DFT results

At the r2SCAN level, the Be_i defect in Sr4Bi6O19 [I23, cubic] shows a volume change on inserting one Be atom of 7.9 Å³ and a ΔM_tot of the cell on adding one Be atom of 0.00 Bohr magnetons.
At the r2SCAN level, the Be_i defect in Ni7Si3 [C2/m, monoclinic] shows a volume change on inserting one Be atom of 12.1 Å³ and a ΔM_tot of the cell on adding one Be atom of 0.00 Bohr magnetons.
According to r2SCAN+rVV10, the Be_i defect in HgCdTe2 [R3m, rhombohedral] has a volume change on inserting one Be atom of 5.0 Å³ and a ΔM_tot of the cell on adding one Be atom of 0.00 Bohr magnetons.
At the r2SCAN level, the Be_i defect in YAl3N4 [Cm, monoclinic] shows a volume change on inserting one Be atom of 17.1 Å³ and a ΔM_tot of the cell on adding one Be atom of 1.93 Bohr magnetons.